At the r2SCAN-D4//ωB97X-D3(BJ) level, the gas-phase ion-pair formation e⁻ + SiH3(NHtBu) → SiH2(NHtBu)⁺ + H⁻ + e⁻ (remark: not checked against measurements) shows a thermodynamic threshold (T = 0 K) of 9.26 eV. According to ωB97M-V//ωB97X-D3(BJ), the gas-phase dissociative ionization e⁻ + VOCl3 → VCl3 + O⁺ + 2 e⁻ (remark: not checked against measurements; unsure, as CCSD(T) disagrees) has a thermodynamic threshold (T = 0 K) of 18.85 eV. At the B2GP-PLYP-D3(BJ)//ωB97X-D3(BJ) level, the gas-phase dissociative ionization e⁻ + Co(C2Me2)(CO)(NO) → Co(C2Me2)(CO) + NO⁺ + 2 e⁻ (C2Me2: 2-butyne) (remark: not checked against measurements; spin-contaminated; an electronic state is unsure) shows a thermodynamic threshold (T = 0 K) of 11.69 eV. At the B2GP-PLYP-D3(BJ)//ωB97X-D3(BJ) level, the gas-phase dissociative ionization e⁻ + AsH2Me → AsHMe + H⁺ + 2 e⁻ (remark: not checked against measurements) shows a thermodynamic threshold (T = 0 K) of 16.57 eV. At the r2SCAN-D4//ωB97X-D3(BJ) level, electron-impact ion-pair formation from gas-phase Rh(NO) giving Rh⁺ + NO⁻ (remark: not checked against measurements; an atom's spin-orbit lowering may be too small) shows a thermodynamic threshold (T = 0 K) of 10.36 eV. According to B2GP-PLYP-D3(BJ)//ωB97X-D3(BJ), gas-phase negative ion formation via e⁻ + SnF2(NH2)2 → SnF(NH2)2⁻ + F (remark: not checked against measurements) has a thermodynamic threshold (T = 0 K) of 2.25 eV. At the r2SCAN-D4//ωB97X-D3(BJ) level, the RuOI + I⁻ channel of DEA to gaseous RuOI2 (remark: not checked against measurements; a ground state's spin is unsure) shows a thermodynamic threshold (T = 0 K) of -0.46 eV. At the PBE0-D3(BJ)//ωB97X-D3(BJ) level, the gas-phase dissociative ionization e⁻ + Co(SiH3)(CO)3 → Co(SiH3)(CO)2 + CO⁺ + 2 e⁻ (remark: not checked against measurements; the double hybrid and the other functionals disagree; a ground state's spin is unsure) shows a thermodynamic threshold (T = 0 K) of 15.44 eV. At the B2GP-PLYP-D3(BJ)//ωB97X-D3(BJ) level, the gas-phase ion-pair formation e⁻ + ScCl3(SMe2) → ScCl2(SMe2)⁺ + Cl⁻ + e⁻ (remark: not checked against measurements) shows a thermodynamic threshold (T = 0 K) of 7.86 eV. According to ωB97M-V//ωB97X-D3(BJ), the gas-phase ion-pair formation e⁻ + MoCpMe(CO) → MoMe(CO)⁺ + Cp⁻ + e⁻ (remark: not checked against measurements; a ground state's spin is unsure) has a thermodynamic threshold (T = 0 K) of 8.90 eV. At the CCSD(T)//ωB97X-D3(BJ) level, the electron-induced breakup of a free Mo(PH3) molecule into atomic molybdenum, the PH3⁺ cation and 2 outgoing electrons (remark: not checked against measurements; a species has a lower, rearranged form) shows a thermodynamic threshold (T = 0 K) of 9.96 eV. According to ωB97M-V//ωB97X-D3(BJ), the gas-phase EI fragmentation SiF3(NiPr2) + e⁻ → [NiPr2]⁺ (rearrangement ion) + SiF3 + 2e⁻ (remark: not checked against measurements) has a thermodynamic threshold (T = 0 K) of 9.68 eV. At the ωB97M-V//ωB97X-D3(BJ) level, the AlO + H⁻ channel of DEA to gaseous Al(O)H (remark: not checked against measurements) shows a thermodynamic threshold (T = 0 K) of 2.34 eV. At the PBE0-D3(BJ)//ωB97X-D3(BJ) level, the gas-phase dissociative electron attachment e⁻ + NBr3 → NBr2⁻ (as loosely held pieces) + Br (remark: not checked against measurements) shows a thermodynamic threshold (T = 0 K) of -1.19 eV. At the B2GP-PLYP-D3(BJ)//ωB97X-D3(BJ) level, the gas-phase dissociative ionization e⁻ + SiF3(OSiMe3) → SiF2(OSiMe3)⁺ (rearranged) + F + 2 e⁻ (remark: not checked against measurements) shows a thermodynamic threshold (T = 0 K) of 12.90 eV. At the PBE0-D3(BJ)//ωB97X-D3(BJ) level, the gas-phase dissociative electron attachment e⁻ + PdCpF → PdCp⁻ (rearranged) + F (remark: not checked against measurements; a ground state's spin is unsure) shows a thermodynamic threshold (T = 0 K) of 2.43 eV. At the CCSD(T)//ωB97X-D3(BJ) level, the gas-phase dissociative ionization e⁻ + Si(NMe2)2 → Si(NMe2)⁺ + NMe2 + 2 e⁻ (remark: not checked against measurements) shows a thermodynamic threshold (T = 0 K) of 9.99 eV. At the B2GP-PLYP-D3(BJ)//ωB97X-D3(BJ) level, the gas-phase dissociative electron attachment e⁻ + SiH3Ph → SiH3 + Ph⁻ (remark: not checked against measurements) shows a thermodynamic threshold (T = 0 K) of 3.11 eV. According to PBE0-D3(BJ)//ωB97X-D3(BJ), the gas-phase dissociative ionization e⁻ + Rh(Me-amd)(C2H4) → Rh(Me-amd)⁺ + C2H4 + 2 e⁻ (Me-amd: N,N'-dimethylacetamidinato) (remark: not checked against measurements) has a thermodynamic threshold (T = 0 K) of 8.21 eV. At the ωB97M-V//ωB97X-D3(BJ) level, the gas-phase dissociative ionization e⁻ + SnMe3(Me-amd) → SnMe3⁺ + Me-amd + 2 e⁻ (Me-amd: N,N'-dimethylacetamidinato) (remark: not checked against measurements) shows a thermodynamic threshold (T = 0 K) of 9.45 eV. At the CCSD(T)//ωB97X-D3(BJ) level, the gas-phase dissociative electron attachment e⁻ + InCp → In + Cp⁻ (remark: not checked against measurements) shows a thermodynamic threshold (T = 0 K) of 1.43 eV. At the PBE0-D3(BJ)//ωB97X-D3(BJ) level, gas-phase negative ion formation via e⁻ + CoCl2(OH) → CoCl(OH)⁻ + Cl (remark: not checked against measurements) shows a thermodynamic threshold (T = 0 K) of 0.35 eV. At the r2SCAN-D4//ωB97X-D3(BJ) level, the gas-phase dissociative ionization e⁻ + Co(CO)(NO)(NCMe) → Co(CO)(NCMe)⁺ + NO + 2 e⁻ (NCMe: acetonitrile) (remark: not checked against measurements) shows a thermodynamic threshold (T = 0 K) of 8.25 eV. According to PBE0-D3(BJ)//ωB97X-D3(BJ), the gas-phase dissociative ionization e⁻ + Zn(CH2Ph)Cl → Zn(CH2Ph) + Cl⁺ + 2 e⁻ (remark: not checked against measurements) has a thermodynamic threshold (T = 0 K) of 17.45 eV. According to ωB97M-V//ωB97X-D3(BJ), the gas-phase ion-pair process e⁻ + Al(SiH3)2 → Al(SiH3)⁺ + SiH3⁻ + e⁻ (remark: not checked against measurements) has a thermodynamic threshold (T = 0 K) of 7.44 eV. According to r2SCAN-D4//ωB97X-D3(BJ), the gas-phase dissociative ionization e⁻ + GeH3(OiPr) → GeH2(OiPr)⁺ + H + 2 e⁻ (remark: not checked against measurements) has a thermodynamic threshold (T = 0 K) of 10.51 eV. According to B2GP-PLYP-D3(BJ)//ωB97X-D3(BJ), the gas-phase dissociative ionization e⁻ + Mg(NH2)(NEtMe) → Mg(NH2)⁺ + NEtMe + 2 e⁻ (remark: not checked against measurements) has a thermodynamic threshold (T = 0 K) of 10.08 eV. According to B2GP-PLYP-D3(BJ)//ωB97X-D3(BJ), the SiHF2 + H⁻ channel of DEA to gaseous SiH2F2 (remark: not checked against measurements) has a thermodynamic threshold (T = 0 K) of 3.49 eV. According to PBE0-D3(BJ)//ωB97X-D3(BJ), the gas-phase dissociative ionization e⁻ + AlCl(OiPr) → Al(OiPr) + Cl⁺ + 2 e⁻ (remark: not checked against measurements) has a thermodynamic threshold (T = 0 K) of 16.05 eV. According to r2SCAN-D4//ωB97X-D3(BJ), the gas-phase dissociative electron attachment e⁻ + CrO3 → CrO2 + O⁻ (remark: not checked against measurements; the double hybrid and the other functionals disagree) has a thermodynamic threshold (T = 0 K) of 3.52 eV. According to ωB97M-V//ωB97X-D3(BJ), the gas-phase dissociative ionization e⁻ + GaBr3(NHMe2) → GaBr2(NHMe2)⁺ + Br + 2 e⁻ (remark: not checked against measurements) has a thermodynamic threshold (T = 0 K) of 10.09 eV. According to PBE0-D3(BJ)//ωB97X-D3(BJ), gas-phase negative ion formation via e⁻ + NbI5 → NbI4⁻ + I (remark: not checked against measurements) has a thermodynamic threshold (T = 0 K) of -1.53 eV.